DFT results

monoclinic PdCuAs6 (No. 12); DFT-HSE06; calculated energy gap 0.0 eV
cubic Cs2SrPbF6 (No. 225); DFT-HSE06; calculated energy gap 6.2 eV
LuBiO4 (P21/c); DFT-HSE06; calculated energy gap 2.1 eV
trigonal HgGaSeCl (No. 156); DFT-HSE06; calculated energy gap 1.6 eV
monoclinic C6H4N2O6 (No. 14); r2SCAN+rVV10; calculated energy gap 2.4 eV
trigonal KGaZrBr6 (No. 163); DFT-HSE06; calculated energy gap 2.9 eV
rhombohedral Tl8HgS4 (No. 166); DFT-HSE06; calculated energy gap 0.0 eV
monoclinic K2BaUSe4 (No. 10); DFT-HSE06; calculated energy gap 2.3 eV
trigonal BaEu(OH)2Cl2 (No. 156); DFT-HSE06; calculated energy gap 2.5 eV
tetragonal Cs2CdSnSe4 (No. 121); r2SCAN+rVV10; calculated energy gap 2.2 eV
monoclinic CaEu2B10O19 (No. 5); DFT-HSE06; calculated energy gap 2.5 eV
monoclinic Ni8Pt2Cu (No. 12); DFT-r2SCAN; calculated energy gap 0.0 eV